DFT results

compound	space group	system	functional	remark	result
ZrS₂	-	selenium incorporated on the sulfur sublattice in a sheet, 5.56% Se	HSE06	-	calculated largest eigenvalue gap in the neighborhood of the Fermi level 1.992 eV; calculated ε(lowest unoccupied) − ε(highest occupied) 1.992 eV
Mg₂ZnSSe₂	Cmc2₁	arsenic incorporated on the selenium sublattice, 1 in 16	r²SCAN	-	net spin magnetisation per cell 1 Bohr magnetons; largest atomic spin magnetic moment 0.362 Bohr magnetons
Ca₃IrAl₃Si₂	P6̄2m	(101̄0) slab, 17.8 Å film	HISS+SOC	-	vacuum work function 2.90 eV
Rh2AgSn2	P4/mbm	(101) surface, 11.4 Å film	r²SCAN	-	mean nearest-neighbour (NN) spacing 2.664 Å; slab thickness d between the centres of the outermost atoms 10.83 Å; shortest nearest-neighbor distance 2.550 Å
Sn₃Ge₁₁	R3m	-	r2SCAN+rVV10	-	mean density of states in a window of roughly ±0.4 eV centred on EF 0.045 states/eV per atom
NiCuTe	F4̄3m	(110) slab, 6.1 Å film	r²SCAN	doubtful: it includes the strain energy of another functional's geometry	surface energy per unit area 0.84 J/m^2
A15 Ta₃Sn	-	lead incorporated on the tantalum sublattice, 1 in 24	r2SCAN+SOC	doubtful: it includes the strain energy of another functional's geometry	energy of substitution 1.69 eV
Ni3In	P63/mmc	(10-10) surface, 4.6 Å film	PBEsol	-	mean density of states in a window of roughly ±0.2 eV centred on EF 1.297 states/eV per atom; spin polarization ratio near the Fermi energy -55.48 %; largest atomic spin magnetic moment 0.425 Bohr magnetons
Ca₂Ir₂Al₃	C2/m	-	PBEsol	without LO-TO splitting	highest Γ-point phonon frequency 373 cm^-1
Ba2CuSn3	Fmmm	neutral Cu vacancy, 24-atom cell, from the pure elements	SOGGA	doubtful: it includes the strain energy of another functional's geometry	formation enthalpy 0.42 eV
Co₂PdNi₄	R3̄m	-	LDA	-	net spin moment 0.88 Bohr magnetons per atom
GaTaO₄	Pna2₁	(010) slab, 9.3 Å film	MACE-MPA-0 (machine-learned potential)	-	surface energy per unit area 1.44 J/m^2